{"compound": "tetragonal Zn₂SSe", "space_group": "P4̄m2, #115", "method": "PET-OMat-S+D3(BJ) (machine-learned potential)", "lowest ω_opt(Γ) (< 0 if imaginary) [1/cm]": 75.46}
{"compound": "tetragonal Ni₃Cu", "space_group": "I4/mmm, #139", "system": "-1.5% strain applied along the [110] axis", "method": "DFT-PBE", "density of states within about 0.2 eV of the Fermi energy [states/eV per atom]": 1.263, "average Fermi velocity [10⁵ m/s]": 2.125, "spin polarization ratio near the Fermi energy [%]": -68.28, "largest atomic spin magnetic moment [μ_B]": 0.550, "E_strained − E_unstrained [meV per atom]": 1.843, "stress along the uniaxial loading direction (positive for tension) [GPa]": -3.550}
{"compound": "TiHfCN", "space_group": "Cm", "method": "DFT-PBEsol", "density of states within about 0.2 eV of the Fermi energy [states/eV per atom]": 0.315}
{"compound": "PbGeO2", "space_group": "Cm", "system": "at 2 GPa", "method": "PBE0@PBE", "calculated VBM–CBM gap [eV]": 2.8}
{"compound": "Ga₂Te₂S", "system": "two-dimensional structure", "method": "DFT (r2SCAN)", "density of states within about 0.2 eV of the Fermi energy [states/eV per atom]": 0.350}
{"compound": "Si8C7Ge", "space_group": "Pm", "system": "+0.75% uniaxial strain along [010]", "method": "DFT-PBEsol", "length of lattice vector a [Å]": 5.523, "b-axis lattice constant [Å]": 3.158, "lattice constant c [Å]": 10.49, "calculated density [g/cm3]": 3.461, "mean nearest-neighbour distance [Å]": 1.915, "shortest Ge–neighbor distance in the first coordination shell [Å]": 2.190}
{"compound": "trigonal RuIr₃Ni₂Si₃", "space_group": "P3m1, #156", "system": "-3% uniaxial deformation along [0001], cell otherwise fixed", "method": "DFT-PBEsol", "density of states within about 0.2 eV of the Fermi energy [states/eV per atom]": 0.665, "E_strained − E_unstrained [meV per atom]": 11.58, "stress along the uniaxial loading direction (positive for tension) [GPa]": -8.607}
{"compound": "orthorhombic PtCuAl", "space_group": "Imma, #74", "method": "DFT-PBE", "remark": "doubtful: it includes the strain energy of another functional's geometry", "formation energy [eV/atom]": -0.3}
{"compound": "NbMo2CrN4", "space_group": "P2/m", "system": "+2.25% uniaxial strain along [100], other dimensions held", "method": "PET-OMat-S (machine-learned potential)", "E_strained − E_unstrained [meV per atom]": 6.803, "stress along the uniaxial loading direction (positive for tension) [GPa]": 9.551}
{"compound": "tetragonal Sn₂TiSiO₈", "space_group": "I4̄m2, #119", "method": "SevenNet-l3i5 (machine-learned potential)", "lowest ω_opt(Γ) (< 0 if imaginary) [1/cm]": 75.56}
{"compound": "tetragonal Pd₃Ta", "space_group": "I4/mmm, #139", "system": "constrained to the Pd₃Cu lattice", "method": "MACE-MPA-0 (machine-learned potential)", "C44 [GPa]": 168.6, "Poisson's ratio (Hill)": 0.332, "polycrystalline longitudinal sound velocity [km s⁻¹]": 5.782, "speed of sound (shear waves, polycrystal) [km s⁻¹]": 2.898, "Θ_D (elastic) [K]": 395.0}
{"compound": "t-selenium", "system": "biaxial ε_∥ = +2.4%, (0001) plane", "method": "PBE+D3(BJ)", "remark": "without LO-TO splitting", "ω_max(Γ) [1/cm]": 208, "experiment": "unstrained Se (trigonal, P3121): highest zone-centre phonon = 237 cm⁻¹ (A1 mode, Raman scattering)"}
{"compound": "cubic FeNi₂Te₄", "space_group": "Fd3̄m, #227", "method": "WC", "remark": "doubtful: it includes the strain energy of another functional's geometry", "formation energy [eV/atom]": -0.2}
{"compound": "perovskite NaWO₃", "method": "DFT-PBEsol", "formation energy [eV/atom]": -2.2}
{"compound": "cubic Hf₃AlC", "space_group": "Pm3̄m, #221", "system": "constrained to the Ti₃AlC lattice", "method": "WC", "density of states within about 0.2 eV of the Fermi energy [states/eV per atom]": 0.337}
{"compound": "rock-salt vanadium carbide", "space_group": "Fm3̄m, #225", "method": "DFT-PBEsol", "density of states within about 0.2 eV of the Fermi energy [states/eV per atom]": 0.541, "average Fermi velocity [10⁵ m/s]": 4.818}